First-principles data

Calculations on the reaction O-H* + MoCl5 → O-MoCl4* + HCl at a full inhibitor layer of (dimethylamino)trimethylsilane (bound by SiMe3(NMe2) + H* → SiC3H9* + C2H7N; 0.7 per nm²) on methylated amorphous SiO₂ as a model for SiOCH, with 2.8 Si–CH₃ nm⁻² and 1.4 OH nm⁻² (A = 1.45 nm², P = 10 Pa) with transition-state theory on optB88-vdW//r2SCAN+rVV10 (remark: not checked against measurements; one patch of a glass that a learned potential made; the slab may have a lower form; with estimated vibrations) yield a log10 of the rate constant from the adsorbed state in s⁻¹ at 400 °C of -3.5.